Computed values

With PET-OMat-S (machine-learned potential), we obtain for HfSrSb2Te2 [P4mm] a stiffness matrix element C44 of 18.43 GPa, a polycrystalline Poisson's ratio ν (Hill average) of 0.289, a longitudinal sound speed in the polycrystalline material of 3.206 km/s, a transverse wave speed cT in a polycrystalline solid of 1.746 km/s and a θD from the mean sound velocity of 188.6 K. Calculations on Ag2Cr3Se6O18 [P-1] with PBE+U yield a net magnetic moment μ of 0.29 μ_B/atom. With LDA, we obtain for ordered Ga0.5Al1.5Se3 [Cm] a V/N of 21.4 Å3/atom. With LDA, we obtain for CrMoW2N4 [P-3m1] (uniaxial ε_[11-20] = +1.5%, ε⊥ = 0) (remark: doubtful) a calculated energy gap of 0.00 eV.